crystal & symmetry & method & ε_2 at 0.5 eV excluding the intraband (Drude) term & ε_2 at 0.75 eV excluding the intraband (Drude) term & ε_2 at 1 eV excluding the intraband (Drude) term & ε_2 at 1.25 eV excluding the intraband (Drude) term & ε_2 at 1.5 eV excluding the intraband (Drude) term & ε_2 at 2 eV excluding the intraband (Drude) term \\
\hline
FePd2Ag & P4/mmm & r²SCAN & 42 & 34 & 24 & 22 & 19 & 22 \\